Computed values

formula, symmetry, case, method, remark, net magnetization [μ_B/atom], observed
MnCu2GeSe4, I-42m, -, vdW-DF2, -, 0.5, -
InCo2Cr, Fm-3m, -, PBEsol, -, 0.8, "saturation moment per atom = 0.295 μB (L2_1, 5 K)"
VRb2Cl3F, Immm, uniaxially strained by +2.4% along [001], PBEsol+SOC, not the ground state, 0.4, -
Ni5Pt, Cmmm, -, HSEsol, -, 0.8, -
GaMn2LiO4, I-42m, -, HISS, not the ground state, 1.2, -
Mn3NiN, P-4m2, -, r²SCAN, -, 0.0, -
CoRhBaP2, I-4m2, using the BaRhCoAs2 cell parameters, r²SCAN, -, 0.2, -
CoFe2, Fd-3m, using the Fe2Pd cell parameters, HSE06, -, 2.6, -
NbFeCoSi, F-43m, -, PBEsol+SOC, -, 0.5, -
V3Ba2O9, P21, +0.5% isotropic strain within the (001) plane, BEEF-vdW, -, 0.1, -
Sn2CrTiO8, Immm, -, HSE06, -, 0.2, -
Co3Fe2Ge, P-3m1, -, PBEsol+SOC, -, 1.7, -